| Crystal | Symmetry | System | Method | Remark | Static dielectric constant |
|---|---|---|---|---|---|
| orthorhombic Rb3K3Te2F2 | Fmmm, orthorhombic | - | DFT (PBEsol) | - | 10.5 |
| orthorhombic BaCaBi2O4I2 | Amm2, orthorhombic | - | DFT (PBEsol) | - | 15.5 |
| monoclinic mercury(II) molybdate | C2/c, monoclinic | -1.2% (100) biaxial strain | DFT (PBEsol) | - | 13.2 |
| orthorhombic Ag2CdSiS4 | Pmn21, orthorhombic | +2.4% (010) biaxial strain | r2SCAN meta-GGA | - | 9.1 |
| tetragonal lithium lanthanum aluminum oxide Li2LaAlO4 | I-42m, tetragonal | +1.6% (110) biaxial strain | r2SCAN meta-GGA | - | 14.1 |
| K4AuI2Cl | P2/m | - | DFT (PBEsol) | - | 6.0 |
| cubic CaHe2TiF6 | Fm-3m, cubic | lattice parameters set to CaHe2ZrF6 values | DFT (PBEsol) | - | 9.8 |
| tetragonal KHI2 | I4/mcm, tetragonal | +3% (001) biaxial strain | r2SCAN meta-GGA | - | 11.5 |
| CsKBr2 | Fm-3m | on the lattice of RbKBr2 | DFT (PBEsol) | - | 7.7 |
| CsBaN3O6 | R3 | - | r2SCAN+D4 | - | 6.0 |
| trigonal cesium indium tungsten oxide CsInW2O8 | P-3m1, trigonal | biaxially strained by -3% in the (10-10) plane, cell otherwise fixed | DFT (PBEsol) | - | 5.7 |
| Ge3CO8 | C2 | - | DFT (PBEsol) | - | 5.6 |
| MgCd3SeSTe2 | Pm | - | DFT (PBEsol) | doubtful | 10.5 |
| orthorhombic magnesium metaborate | Cccm, orthorhombic | - | DFT (PBEsol) | - | 11.7 |
| monoclinic Na3ScP2O8 | C2/m, monoclinic | - | r2SCAN meta-GGA | - | 13.7 |
| MgCdS2 | P-4m2 | - | PBEsol+D4 | - | 7.8 |